First-principles data

one CH4 molecule on free-standing monolayer h-BN with a 13-atom hole (the three rings about one B) whose 9 rim atoms each carry one H, in its physisorption well on the way out | HSE06-D3(BJ) on r2SCAN+rVV10 geometries | theoretical HOMO–LUMO gap at the Γ point in a periodic sheet of 92 atoms: 5.68 eV
one Ne atom on free-standing monolayer 1H-MoS2 with two S vacancies, one in each face and as close as they can be, physisorbed | HSE06-D3(BJ) on r2SCAN+rVV10 geometries | theoretical HOMO–LUMO gap at the Γ point in a periodic sheet of 79 atoms: 1.69 eV
one Se atom on free-standing pristine monolayer 1H-MoS2, at the transition state for passing through | HSE06-D3(BJ) on r2SCAN+rVV10 geometries (remark: bonds of the sheet break open; the guest pulls one of the sheet's atoms from its place) | theoretical HOMO–LUMO gap at the Γ point in a periodic sheet of 81 atoms: 1.21 eV
one S atom on unsupported pristine monolayer WSe2 in the 1H phase, where it comes down on the surface | HSE06-D3(BJ) on r2SCAN+rVV10 geometries | theoretical HOMO–LUMO gap at the Γ point in a periodic sheet of 81 atoms: 1.99 eV